According to r2SCAN+rVV10, W₂N₃Cl₃ (Pm, monoclinic) has a ΔEf of -0.55 eV per atom. At the HSE12 level, MnCoZn4 (Immm) shows an electronic DOS in a window of about ±0.2 eV centered on the Fermi energy of 0.203 states/eV per atom, a spin polarization around the Fermi energy of -18.55 % and a maximum site-projected spin moment of 4.328 Bohr magnetons. At the DFT-HSE06 level, NbWCu₂Rh₂ (Imm2, orthorhombic) (remark: doubtful: it includes the strain energy of another functional's geometry) shows a ΔEf of 0.09 eV per atom. At the LDA+U level, LiNiO6I (P312) shows a single-crystal elastic constant C33 of 97.92 GPa, a single-crystal elastic constant C44 of 21.38 GPa and a Poisson's ratio νH in the Hill approximation of 0.288. According to DFT-PBEsol, La₄Al₂O (I4/mmm, tetragonal) (same cell size and shape as La₄Ga₂O) has an electronic DOS in a window of about ±0.2 eV centered on the Fermi energy of 0.948 states/eV per atom. At the PET-OMat-S (machine-learned potential) level, VZrPtS₆ (P3m1, trigonal) (remark: doubtful: it includes the strain energy of another functional's geometry) shows a ΔEf of -0.86 eV per atom. At the r2SCAN+rVV10 level, SrMnNiGe₂ (C2, monoclinic) shows a ΔEf of -0.49 eV per atom. At the PET-OMat-S (machine-learned potential) level, Cr3Si-type Nb₃Si (ε_[001] = +2.4%, uniaxial) shows an elastic strain energy of 3.452 meV/atom and an applied uniaxial stress (σ > 0 for tension) of 3.096 GPa.